Calculated properties

- acetone adsorbed on dried amorphous SiO2, with strained, exposed Si and 1.4 free OH per nm², coverage 0.69 per nm², intact: r2SCAN+rVV10 (remark: this method missed its lab check; one small patch, and a learned potential made the glass; the surface is metastable, as it has a lower form; at best metastable, as a reacted form is lower in r2SCAN+rVV10) adsorption energy (negative if bound) -1.43 eV
- acetic acid adsorbed on Si(100)-(2×1), with one Cl on each dimer atom, coverage 0.85 per nm², intact: CCSD(T)-corrected RPA+rSE//r2SCAN+rVV10 (remark: not checked against measurements) adsorption energy (negative if bound) -0.28 eV